Relaxed structures from a DFT study of these cases:
- Ge on Ga's site with added H near the interface of amorphous HfO2 on amorphous InGaZnO4
- Ge on Ga's site near the interface of amorphous HfO2 on amorphous InGaZnO4

They can include metastable forms and reference structures, such as a clean host or a free molecule. Learned potentials proposed many of the starting structures, and made any amorphous part.

A periodic cell (Ga19GeHHf40In20O160Zn20, charge +2), relaxed in r2SCAN:
261
Lattice="11 0 0 0 11 0 0 0 26.3517" pbc="T T T"
O 7.846 1.012 0.072
O 6.019 8.386 0.111
In 1.708 9.299 0.216
O 4.362 5.688 0.436
O 5.159 0.077 0.464
Ga 0.873 4.322 0.707
O 3.416 8.253 0.668
In 9.509 2.155 0.863
O 10.373 5.576 0.873
Zn 5.209 2.006 0.986
O 0.207 7.942 1.119
O 7.615 9.749 1.546
Zn 6.975 7.519 1.595
O 7.179 5.445 1.665
In 9.691 9.546 1.846
In 4.822 9.557 1.815
O 0.738 10.284 1.845
In 1.88 1.035 1.878
O 0.755 2.838 1.981
O 1.831 5.352 1.996
Zn 7.247 0.583 2.054
O 3.647 2.155 2.197
Ga 8.993 5.508 2.22
In 3.619 6.598 2.181
O 8.783 7.447 2.312
O 6.581 2.418 2.372
Ga 0.65 6.767 2.481
O 9.23 0.877 2.639
O 9.215 3.666 2.623
Zn 6.139 4.226 2.775
O 5.339 7.737 2.782
O 3.197 10.445 2.84
Zn 2.929 3.774 2.891
O 1.985 7.816 3.154
O 5.843 10.853 3.405
O 4.507 4.88 3.468
O 10.454 5.928 3.645
Ga 1.608 9.614 3.561
Zn 4.236 0.948 3.697
Zn 8.115 2.47 3.796
In 0.097 3.846 3.765
O 10.321 9.302 3.927
O 1.222 0.632 4.076
O 7.656 5.975 4.538
In 9.109 7.606 4.503
In 10.188 0.4 4.557
O 1.984 3.977 4.604
In 5.78 7.138 4.722
Ga 6.841 10.361 4.836
O 3.666 6.787 4.996
O 7.267 8.627 5.013
O 6.836 3.21 5.105
O 8.182 0.646 5.229
O 10.196 2.656 5.188
O 3.757 1.75 5.395
O 2.032 9.438 5.442
In 3.66 4.759 5.539
Ga 7.274 4.793 5.891
Zn 5.462 2.15 6.043
In 2.011 0.668 6.05
Ga 2.981 8.016 6.115
O 5.999 0.096 6.341
O 5.632 5.555 6.339
O 9.918 7.559 6.462
O 10.96 10.804 6.489
O 4.734 8.491 6.704
Zn 0.373 8.857 6.707
Ga 10.639 3.107 6.909
Ga 7.773 1.013 7.047
O 0.07 4.811 7.449
O 8.346 4.913 7.4
Ga 4.856 10.164 7.418
O 1.831 7.497 7.453
O 1.011 1.983 7.587
O 3.25 4.473 7.596
Ga 9.747 6.141 7.569
O 6.479 2.237 7.734
Zn 5.575 6.992 7.663
O 3.143 10.778 7.686
O 9.203 2.216 7.759
Zn 1.751 5.654 7.982
O 8.472 10.676 8.118
In 10.43 0.474 8.429
O 7.21 7.282 8.643
O 0.568 9.596 8.829
In 7.825 3.477 8.932
O 5.739 10.375 9.033
Zn 2.082 2.424 9.073
Ga 4.255 4.59 9.197
O 4.501 6.532 9.213
In 7.688 9.16 9.193
Ga 2.333 10.059 9.2
O 10.177 6.751 9.312
Zn 5.566 1.482 9.378
O 3.984 2.729 9.588
O 6.093 4.527 9.885
Ga 10.893 8.362 10.047
O 3.658 8.98 9.952
O 2.186 0.533 10.237
O 2.524 5.389 10.179
O 10.135 1.029 10.404
O 7.179 1.982 10.36
In 6.327 6.583 10.492
Ga 3.156 7.167 10.496
O 9.296 9.126 10.646
O 8.914 4.016 10.692
Ga 9.537 5.75 10.762
Ge 5.016 9.862 10.77
O 1.394 2.852 10.873
O 1.439 7.966 10.993
O 6.443 8.825 10.984
O 5.045 0.576 11.17
In 8.396 0.66 11.385
Zn 0.694 0.733 11.507
In 3.407 1.831 11.482
Ga 1.646 4.517 11.587
O 8.126 6.567 11.583
Zn 7.004 3.379 11.765
O 10.974 5.396 11.803
O 4.541 6.779 11.86
In 10.028 3.277 12.54
O 3.365 3.761 12.498
O 4.313 9.499 12.505
In 8.596 8.541 12.628
O 0.513 10.092 12.561
Ga 4.434 5.213 12.826
O 8.222 2.181 12.912
Ga 1.122 8.416 12.909
H 4.285 10.384 12.903
O 6.152 4.527 13.04
O 8.034 10.55 13.063
O 0.268 1.73 13.227
O 10.407 7.673 13.327
O 3.006 1.033 13.418
O 2.003 6.815 13.416
Zn 5.43 8.185 13.435
O 1.085 4.181 13.457
Zn 7.627 5.83 13.66
O 7.17 7.678 13.805
O 9.331 4.756 13.888
Hf 0.123 5.898 14.081
Zn 10.817 10.948 14.087
Hf 2.041 2.625 14.225
O 4.225 5.615 14.62
Hf 7.815 0.984 14.709
Zn 2.755 10.6 14.735
O 1.806 8.875 14.826
O 6.124 2.331 15.112
O 4.631 8.284 15.193
Hf 2.937 7.16 15.285
O 9.439 0.059 15.402
Hf 5.468 4.21 15.412
O 7.152 5.257 15.602
O 1.025 0.158 15.713
O 8.974 2.477 15.681
O 3.529 2.961 15.687
O 1.577 5.637 15.729
O 0.898 2.674 15.816
O 6.525 10.885 15.84
O 10.114 6.088 15.858
Hf 8.973 4.444 16.136
O 3.978 10.697 16.186
Hf 4.943 1.347 16.531
Hf 10.486 1.382 16.714
Hf 5.675 9.167 16.715
Hf 1.035 9.532 16.928
O 7.337 8.082 16.968
O 2.224 7.745 17.155
O 10.599 8.112 17.255
Hf 2.002 3.346 17.409
O 10.775 4.151 17.435
O 5.382 4.291 17.364
Hf 0.508 6.279 17.405
O 4.899 7.417 17.791
O 8.19 4.674 17.932
O 10.466 10.587 17.868
O 6.025 1.492 18.137
Hf 6.59 6.154 18.105
O 3.569 2.236 18.192
Hf 8.866 8.704 18.197
O 9.357 1.943 18.313
O 2.272 10.173 18.293
O 1.091 1.865 18.364
O 2.036 5.109 18.489
O 5.123 9.876 18.607
O 7.926 10.396 18.675
Hf 3.49 8.465 19.023
Hf 5.258 3.235 19.22
O 7.993 7.148 19.212
Hf 9.79 3.787 19.253
O 10.534 5.978 19.255
Hf 2.59 0.779 19.623
Hf 9.571 0.425 19.654
O 5.725 5.345 19.686
O 1.607 7.747 19.711
Hf 6.286 0.183 19.84
O 9.903 8.77 20.011
O 6.843 2.569 20.25
O 4.557 1.264 20.359
Hf 1.34 5.73 20.365
O 0.451 0.137 20.546
O 8.593 4.765 20.49
O 0.447 3.941 20.611
O 2.975 9.931 20.599
O 4.217 7.588 20.667
O 9.653 2.218 20.768
O 4.106 3.811 20.778
Hf 9.207 6.668 20.877
O 8.069 0.173 21.015
Hf 0.702 9.099 21.055
O 2.25 1.929 21.3
O 5.964 9.862 21.49
Hf 4.629 5.706 21.59
O 0.11 6.915 21.731
Hf 0.367 2.19 21.841
Hf 7.584 3.566 21.809
O 7.898 7.774 21.895
O 2.506 5.887 21.969
Hf 4.106 2.312 22.311
O 6.462 5.191 22.266
Hf 4.13 9.194 22.26
Hf 7.876 9.732 22.437
O 2.026 8.644 22.574
O 10.069 9.508 22.563
O 4.01 0.201 22.826
O 8.879 5.493 22.843
O 6.135 2.422 22.897
O 5.046 7.36 23.096
O 4.113 4.263 23.202
O 8.704 2.812 23.328
O 0.595 0.774 23.429
Hf 1.501 6.914 23.441
O 0.394 3.364 23.482
Hf 7.216 6.671 23.559
O 8.496 0.037 24.044
O 7.225 8.702 24.139
O 3.235 2.089 24.272
Hf 9.676 4.368 24.364
Hf 10.39 10.386 24.378
O 3.908 9.242 24.503
O 6.102 0.256 24.556
Hf 7.259 1.964 24.6
O 0.059 5.987 24.578
O 2.923 6.314 24.699
Hf 4.103 0.216 24.855
O 5.855 5.797 24.879
O 0.589 8.591 24.879
Hf 1.187 2.038 24.974
Hf 3.992 4.323 25.169
O 8.472 6.302 25.248
Hf 4.553 7.397 25.308
O 5.552 3.025 25.715
O 8.234 3.558 25.668
Hf 7.258 9.986 25.791
O 10.774 0.782 25.905
O 10.752 3.315 25.912
Hf 10.14 7.24 25.865
O 9.288 9.212 25.922
O 2.255 3.658 26.004
O 2.36 0.367 26.103
Zn 6.877 4.839 26.216

A periodic cell (Ga19GeHHf40In20O160Zn20), relaxed in r2SCAN:
261
Lattice="11 0 0 0 11 0 0 0 26.3517" pbc="T T T"
O 7.872 1.055 0.05
O 6.049 8.401 0.095
In 1.722 9.316 0.225
O 4.367 5.716 0.435
O 5.171 0.097 0.454
Ga 0.864 4.345 0.708
O 3.436 8.274 0.663
In 9.539 2.165 0.889
O 10.366 5.597 0.872
Zn 5.233 2.034 1
O 0.21 7.965 1.105
O 7.607 9.789 1.525
Zn 6.972 7.515 1.597
O 7.174 5.438 1.688
In 4.836 9.581 1.815
In 9.686 9.589 1.844
O 0.742 10.299 1.828
In 1.872 1.051 1.897
O 0.732 2.848 1.968
O 1.834 5.37 1.98
Zn 7.273 0.617 2.064
O 3.647 2.165 2.184
Ga 8.989 5.522 2.225
In 3.63 6.611 2.211
O 8.789 7.473 2.28
O 6.617 2.439 2.362
Ga 0.644 6.777 2.462
O 9.277 0.828 2.597
O 9.212 3.666 2.64
O 5.351 7.764 2.781
O 3.189 10.453 2.825
Zn 2.946 3.782 2.897
Zn 6.189 4.236 2.918
O 1.976 7.836 3.116
O 5.829 10.881 3.376
O 4.494 4.899 3.464
O 10.446 5.94 3.626
Ga 1.593 9.624 3.561
Zn 4.212 0.947 3.705
In 0.098 3.858 3.782
Zn 8.117 2.495 3.861
O 10.332 9.315 3.911
O 1.207 0.646 4.067
O 7.645 6.033 4.518
In 9.113 7.632 4.497
In 10.174 0.401 4.575
O 1.987 4.014 4.58
In 5.769 7.248 4.767
Ga 6.823 10.421 4.824
O 3.647 6.844 4.938
O 6.732 3.347 5.025
O 7.293 8.699 4.955
O 8.134 0.762 5.154
O 10.178 2.649 5.178
O 3.718 1.753 5.375
O 2.023 9.447 5.42
In 3.646 4.838 5.542
Ga 7.24 4.881 5.894
Zn 5.402 2.205 6.046
In 1.988 0.666 6.063
Ga 2.971 8.036 6.115
O 5.954 0.131 6.305
O 5.634 5.695 6.35
O 9.934 7.543 6.438
O 10.955 10.797 6.489
O 4.74 8.518 6.662
Zn 0.363 8.852 6.748
Ga 10.616 3.081 6.922
Ga 7.737 1.035 7.032
O 0.088 4.799 7.337
O 8.311 4.977 7.398
O 1.82 7.487 7.429
Ga 4.853 10.182 7.432
Ga 9.784 6.123 7.545
O 0.98 1.964 7.595
O 3.273 4.516 7.562
O 6.448 2.278 7.675
Zn 5.594 7.086 7.746
O 3.099 10.738 7.663
O 9.156 2.234 7.753
O 8.459 10.591 7.896
Zn 1.732 5.642 8.06
In 10.34 0.438 8.441
O 7.17 7.507 8.755
In 7.742 3.536 8.909
O 0.546 9.551 8.853
Zn 1.998 2.336 9.139
O 5.604 10.445 9.069
Ga 4.199 4.58 9.225
O 4.457 6.55 9.231
Ga 2.32 10.046 9.196
O 10.315 6.617 9.294
Zn 5.455 1.431 9.367
In 7.601 9.416 9.425
O 3.912 2.69 9.541
O 6.048 4.597 9.89
O 2.413 5.374 10.081
Ga 10.941 8.261 10.058
O 3.581 8.98 10.054
O 2.133 0.483 10.277
O 7.003 2.137 10.312
O 10.053 1.045 10.414
O 9.036 3.962 10.545
In 6.332 6.635 10.511
Ga 3.148 7.117 10.528
O 9.355 8.854 10.732
Ga 9.643 5.678 10.76
O 1.329 2.775 10.936
O 1.438 7.851 11.075
Ge 4.807 9.843 11.077
In 8.124 0.554 11.165
O 6.252 8.791 11.169
O 4.993 0.579 11.302
Zn 0.583 0.575 11.493
In 3.338 1.843 11.541
Ga 1.715 4.423 11.616
O 8.17 6.387 11.607
Zn 6.735 3.313 11.764
O 0.015 5.22 11.903
O 4.54 6.724 11.895
O 3.52 3.903 12.093
In 9.866 3.11 12.328
In 8.7 8.331 12.647
O 0.352 9.926 12.555
O 4.204 9.417 12.729
O 7.982 2.002 12.849
H 6.797 10.02 12.794
Ga 4.459 5.189 12.885
Ga 1.113 8.294 12.96
O 6.181 4.473 13.145
O 10.907 1.563 13.19
O 7.637 10.335 13.159
O 2.765 1.034 13.369
O 10.465 7.465 13.434
Zn 5.447 8.073 13.39
O 2.047 6.675 13.462
O 1.292 3.937 13.571
Zn 7.785 5.699 13.654
O 7.202 7.536 13.792
O 9.431 4.513 13.937
Zn 10.529 10.741 14.006
Hf 0.246 5.659 14.119
Zn 3.291 10.309 14.179
Hf 1.518 2.164 14.447
Hf 7.43 0.999 14.654
O 4.271 5.507 14.709
O 1.879 8.855 14.739
O 5.687 2.256 15.082
O 4.712 8.208 15.241
O 9.079 10.942 15.239
Hf 2.991 7.114 15.282
Hf 5.662 4.229 15.422
O 0.769 0.324 15.539
O 7.357 5.161 15.616
O 8.464 2.356 15.747
O 1.658 5.62 15.839
O 6.137 10.842 15.767
O 2.951 2.639 15.859
O 0.164 2.797 15.913
O 10.203 5.993 15.883
O 3.43 10.686 16.086
Hf 9.18 4.269 16.181
Hf 4.547 1.256 16.543
Hf 10.063 1.175 16.554
Hf 5.809 9.035 16.739
Hf 1.308 9.708 16.735
O 7.496 8.063 16.913
O 2.391 7.843 17.138
O 10.793 8.242 17.121
O 5.402 4.294 17.354
Hf 0.583 6.391 17.437
Hf 1.781 3.355 17.475
O 10.876 4.325 17.646
O 10.482 10.595 17.781
O 8.295 4.636 17.941
O 5.061 7.395 17.873
O 5.866 1.476 18.05
Hf 9.028 8.751 18.131
Hf 6.726 6.114 18.17
O 9.348 1.976 18.279
O 3.48 2.278 18.275
O 2.252 10.256 18.352
O 5.115 9.908 18.519
O 7.971 10.411 18.546
O 1.036 1.958 18.62
O 2.103 5.146 18.553
Hf 3.542 8.497 19.016
Hf 5.221 3.214 19.169
O 8.103 7.197 19.199
Hf 9.812 3.777 19.295
O 10.576 6.134 19.306
Hf 9.667 0.415 19.625
Hf 6.311 0.239 19.746
Hf 2.56 0.842 19.682
O 5.827 5.308 19.713
O 1.661 7.776 19.691
O 9.979 8.958 19.954
O 6.85 2.517 20.171
O 4.566 1.272 20.374
Hf 1.373 5.772 20.372
O 8.616 4.782 20.522
O 0.515 0.171 20.594
O 3.002 9.928 20.61
O 9.688 2.199 20.747
O 0.412 4.033 20.702
O 4.263 7.594 20.652
O 4.158 3.829 20.792
O 8.108 0.165 20.91
Hf 9.25 6.683 20.912
Hf 0.784 9.129 21.038
O 2.265 2.001 21.372
O 5.983 9.918 21.44
Hf 4.662 5.721 21.598
Hf 7.535 3.551 21.749
O 0.149 7.022 21.744
Hf 0.373 2.239 21.865
O 7.906 7.824 21.857
O 2.538 5.932 21.982
Hf 4.121 2.333 22.322
O 6.503 5.206 22.286
Hf 4.176 9.226 22.256
Hf 7.898 9.777 22.389
O 2.075 8.687 22.595
O 10.073 9.553 22.554
O 4.024 0.224 22.833
O 8.945 5.625 22.848
O 6.154 2.426 22.874
O 5.082 7.385 23.088
O 4.142 4.29 23.212
O 8.711 2.888 23.259
O 0.603 0.814 23.436
O 0.401 3.401 23.506
Hf 1.52 6.964 23.452
Hf 7.24 6.724 23.561
O 8.509 0.115 24
O 7.251 8.762 24.108
O 3.253 2.118 24.287
Hf 9.681 4.421 24.348
Hf 10.392 10.42 24.365
O 3.952 9.266 24.503
O 6.113 0.306 24.556
Hf 7.303 1.992 24.578
O 0.082 6.023 24.594
O 2.941 6.34 24.697
Hf 4.114 0.242 24.866
O 5.883 5.837 24.885
O 0.601 8.628 24.872
Hf 1.193 2.063 24.99
Hf 3.994 4.35 25.179
O 8.478 6.347 25.25
Hf 4.572 7.417 25.319
O 8.226 3.609 25.609
O 5.559 3.065 25.726
Hf 7.257 10.024 25.784
O 10.784 0.808 25.902
O 10.736 3.343 25.91
Hf 10.142 7.278 25.864
O 9.291 9.258 25.9
O 2.25 3.689 26
O 2.368 0.388 26.098
Zn 6.839 4.827 26.247

A periodic cell (Ga19GeHHf40In20O160Zn20, charge +1, net moment 1 μB), relaxed in r2SCAN:
261
Lattice="11 0 0 0 11 0 0 0 26.3517" pbc="T T T"
O 7.881 1.044 0.059
O 6.055 8.401 0.107
In 1.726 9.319 0.231
O 4.388 5.703 0.43
O 5.19 0.086 0.47
Ga 0.88 4.335 0.721
O 3.438 8.265 0.664
In 9.541 2.157 0.881
O 10.397 5.604 0.89
Zn 5.23 2.026 0.983
O 0.212 7.965 1.126
O 7.639 9.773 1.535
Zn 6.98 7.49 1.582
O 7.191 5.423 1.677
In 4.851 9.556 1.813
In 1.889 1.043 1.894
In 9.701 9.54 1.859
O 0.744 10.295 1.857
O 0.761 2.841 1.992
O 1.852 5.357 2.002
Zn 7.259 0.59 2.059
O 3.662 2.156 2.202
Ga 9.006 5.51 2.224
In 3.64 6.598 2.183
O 8.779 7.446 2.323
O 6.609 2.416 2.356
Ga 0.658 6.767 2.477
O 9.239 3.669 2.633
O 9.242 0.887 2.664
O 5.359 7.734 2.784
O 3.209 10.441 2.822
Zn 2.961 3.78 2.907
Zn 6.185 4.211 2.862
O 1.997 7.818 3.144
O 5.854 10.845 3.413
O 4.526 4.887 3.485
Ga 1.635 9.612 3.573
Zn 4.237 0.93 3.698
O 10.469 5.928 3.65
Zn 8.151 2.445 3.8
In 0.109 3.842 3.796
O 10.314 9.284 3.932
O 1.23 0.605 4.097
In 9.113 7.588 4.524
In 10.191 0.371 4.58
O 2.005 3.973 4.606
O 7.671 5.953 4.557
In 5.793 7.111 4.733
Ga 6.832 10.341 4.856
O 6.819 3.235 5.035
O 3.684 6.791 4.998
O 7.263 8.609 5.021
O 8.171 0.631 5.24
O 10.218 2.622 5.209
O 3.755 1.703 5.399
O 2.078 9.426 5.445
In 3.651 4.77 5.582
Ga 7.282 4.771 5.919
Zn 5.466 2.148 5.993
In 2.016 0.623 6.079
Ga 2.995 7.994 6.144
O 5.639 5.542 6.344
O 5.978 0.065 6.362
O 9.904 7.51 6.487
O 10.957 10.719 6.491
Zn 0.388 8.779 6.746
O 4.733 8.448 6.794
Ga 10.641 3.049 6.952
Ga 7.759 0.981 7.063
O 0.078 4.762 7.434
O 8.342 4.858 7.431
O 1.813 7.424 7.419
Ga 4.837 10.14 7.461
O 1.011 1.908 7.621
O 3.278 4.427 7.622
Ga 9.755 6.083 7.593
O 6.483 2.27 7.668
Zn 5.542 6.912 7.736
O 3.119 10.743 7.73
O 9.196 2.146 7.768
Zn 1.743 5.593 8.092
O 8.421 10.598 8.101
In 10.397 0.376 8.411
O 7.194 7.208 8.689
O 0.596 9.545 8.859
In 7.815 3.418 8.992
O 5.664 10.464 9.1
Zn 5.518 1.462 9.244
Zn 2.036 2.223 9.183
In 7.594 9.122 9.221
Ga 4.203 4.481 9.285
O 4.522 6.382 9.3
O 10.257 6.699 9.328
Ga 2.357 10 9.265
O 3.97 2.59 9.616
O 6.077 4.379 10.05
O 3.643 8.842 9.957
O 2.361 5.379 10.093
Ga 10.888 8.344 10.088
O 7.124 1.811 10.273
O 2.297 0.428 10.379
O 10.211 0.922 10.374
O 9.121 3.944 10.529
In 6.338 6.481 10.566
Ga 3.13 7.072 10.558
O 9.241 9.043 10.604
Ga 9.63 5.689 10.759
Ge 4.913 9.766 10.922
O 1.404 2.748 10.951
O 6.36 8.698 10.96
O 1.407 7.929 11.078
In 8.463 0.65 11.348
Zn 0.725 0.611 11.604
Ga 1.665 4.428 11.646
O 8.191 6.449 11.602
In 3.39 1.924 11.662
Zn 6.538 3.136 11.824
O 10.989 5.25 11.916
O 4.526 6.796 11.914
H 5.644 0.802 12.008
O 3.455 4.016 12.147
O 5.324 1.613 12.43
In 9.842 3.268 12.475
O 0.171 9.916 12.516
In 8.63 8.476 12.599
O 4.339 9.588 12.647
O 8.014 2.182 12.851
Ga 4.447 5.276 12.937
O 7.858 10.491 12.913
Ga 1.03 8.33 12.969
O 10.761 1.556 13.157
O 6.166 4.565 13.168
O 2.517 0.96 13.285
O 1.997 6.697 13.45
O 10.38 7.489 13.396
Zn 5.513 8.284 13.427
O 1.128 3.905 13.593
Zn 7.74 5.797 13.708
O 7.203 7.637 13.795
O 9.364 4.635 13.998
Zn 10.302 10.743 13.966
Zn 3.27 10.337 14.14
Hf 0.209 5.725 14.157
Hf 1.382 2.117 14.489
Hf 7.332 1.015 14.556
O 1.861 8.902 14.67
O 4.241 5.555 14.761
O 5.628 2.311 15.143
O 4.671 8.299 15.21
Hf 2.971 7.162 15.264
O 8.898 10.918 15.28
Hf 5.667 4.279 15.432
O 0.609 0.318 15.492
O 8.353 2.382 15.695
O 7.334 5.256 15.7
O 6.045 10.856 15.691
O 2.83 2.617 15.845
O 1.627 5.68 15.825
O 0.012 2.786 15.911
O 10.176 6.026 15.928
O 3.312 10.757 16.039
Hf 9.165 4.272 16.206
Hf 9.909 1.16 16.537
Hf 4.506 1.277 16.541
Hf 5.812 9.057 16.735
Hf 1.287 9.768 16.718
O 7.495 8.089 16.904
O 2.381 7.899 17.106
O 10.791 8.279 17.116
O 5.372 4.319 17.359
Hf 1.754 3.367 17.498
Hf 0.58 6.43 17.451
O 10.879 4.345 17.642
O 5.055 7.415 17.834
O 10.46 10.627 17.782
O 5.845 1.484 18.04
O 8.292 4.624 17.969
Hf 6.733 6.121 18.134
Hf 9.023 8.77 18.125
O 9.316 1.999 18.279
O 3.464 2.296 18.262
O 2.228 10.297 18.343
O 2.105 5.161 18.547
O 5.092 9.935 18.485
O 7.956 10.431 18.536
O 1.018 2.016 18.693
Hf 3.534 8.516 18.998
Hf 5.216 3.23 19.157
O 8.112 7.199 19.18
Hf 9.826 3.787 19.302
O 10.579 6.136 19.311
Hf 9.669 0.433 19.628
Hf 6.31 0.264 19.739
Hf 2.554 0.86 19.692
O 5.835 5.321 19.697
O 1.654 7.784 19.664
O 9.975 8.972 19.951
O 6.839 2.51 20.165
O 4.554 1.281 20.37
Hf 1.382 5.779 20.374
O 8.629 4.785 20.536
O 0.511 0.18 20.607
O 4.265 7.606 20.628
O 2.997 9.934 20.597
O 9.687 2.212 20.749
O 0.418 4.051 20.727
O 4.161 3.839 20.786
O 8.11 0.174 20.91
Hf 9.252 6.691 20.904
Hf 0.783 9.133 21.031
O 2.267 2.007 21.392
O 5.983 9.928 21.427
Hf 4.679 5.732 21.579
Hf 7.537 3.542 21.738
O 0.158 7.034 21.738
O 7.902 7.83 21.848
Hf 0.374 2.246 21.869
O 2.554 5.946 21.977
Hf 4.18 9.23 22.241
Hf 4.126 2.34 22.319
O 6.515 5.205 22.279
Hf 7.897 9.781 22.382
O 2.079 8.695 22.588
O 10.073 9.553 22.559
O 4.028 0.225 22.834
O 6.162 2.42 22.876
O 8.96 5.645 22.86
O 5.086 7.388 23.073
O 4.151 4.291 23.205
O 8.719 2.893 23.252
O 0.604 0.817 23.445
Hf 1.534 6.97 23.446
O 0.409 3.4 23.519
Hf 7.255 6.723 23.554
O 8.515 0.116 24.006
O 7.256 8.761 24.108
O 3.264 2.12 24.295
Hf 9.695 4.419 24.342
Hf 10.399 10.417 24.364
O 3.962 9.263 24.501
O 6.121 0.301 24.565
Hf 7.315 1.986 24.572
O 0.099 6.021 24.591
O 2.953 6.34 24.698
Hf 4.125 0.238 24.861
O 5.896 5.843 24.875
O 0.616 8.628 24.879
Hf 1.202 2.063 24.995
Hf 4.001 4.343 25.17
O 8.492 6.345 25.264
Hf 4.582 7.417 25.301
O 8.244 3.596 25.61
O 5.572 3.064 25.723
Hf 7.274 10.017 25.784
O 10.796 0.804 25.918
O 10.748 3.344 25.924
Hf 10.162 7.269 25.86
O 9.303 9.246 25.901
O 2.264 3.684 26.012
O 2.383 0.382 26.112
Zn 6.858 4.825 26.225
